DFT results

* La<sub>5</sub>Ni<sub>2</sub>Cu [I4/mcm, No. 140]: r2SCAN abs(C<sub>Q</sub>) for Cu 3.93 MHz, highest nuclear quadrupole resonance frequency of copper 1.97 MHz
* Ca<sub>2</sub>Ni<sub>3</sub>RuP<sub>4</sub> [P-4m2, No. 115]: r2SCAN abs(C<sub>Q</sub>) for Ru 38.0 MHz, highest nuclear quadrupole resonance frequency of ruthenium 11.4 MHz
* Cs<sub>4</sub>RbNp<sub>3</sub>O<sub>12</sub> [I4/mmm, No. 139]: r2SCAN+U abs(C<sub>Q</sub>) for Rb 0.962 MHz, highest nuclear quadrupole resonance frequency of rubidium 0.481 MHz
* LiCuTe [P4/nmm, No. 129]: r2SCAN abs(C<sub>Q</sub>) for Cu 3.91 MHz, highest nuclear quadrupole resonance frequency of copper 1.96 MHz, electric field gradient V<sub>zz</sub> at Te 5.16 ×10²¹ V/m², EFG asymmetry parameter η at the Te site 0.00